Simulation summary

Experiment gives Ga2S3 (Cc) a band gap of 3.2 eV.
Task: estimate the r²SCAN+D3(BJ) result for Ga2S3 [R-3c].
Answer: computed electronic band gap 0.76 eV

Task: estimate the HSE06@PBE result for tetragonal Na4H3F (110) [P4/mmm] (d_slab = 9.6 Å).
Answer: computed electronic band gap 4.30 eV

Measurements on Si0.5Ge0.5 (alloy, amorphous) find an optical gap of 1.43 eV (film, hydrogenated a-Si,Ge:H, about 50 at.% Ge, magnetron sputtered, Tauc plot).
Task: estimate the DFT (PBE) result for wurtzite SiGe.
Answer: computed electronic band gap 0.38 eV

Experimentally, bulk NaCl (Fm-3m) has a band gap of 8.6 eV (298 K).
Task: estimate the PBE0@PBE result for NaCl (110) (d_slab = 14.1 Å).
Answer: computed electronic band gap 6.35 eV

Task: estimate the HSE06@PBE result for monoclinic SnGeSeTe [Cm].
Answer: computed electronic band gap 0.27 eV

Task: estimate the DFT (PBE) result for GaSc3O6 [R3].
Answer: computed electronic band gap 4.34 eV

Task: estimate the PBE0@PBE result for tetragonal LiSbO2 [P4mm] (remark: doubtful: the step to a band edge, which was taken from another method's bands, may not hold here).
Answer: computed electronic band gap 2.53 eV

In experiments on FeS (P-62c), the band gap is 0.1 eV (p-type).
Task: estimate the DFT (PBE) result for tetragonal FeS [P4/nmm].
Answer: computed electronic band gap 0.00 eV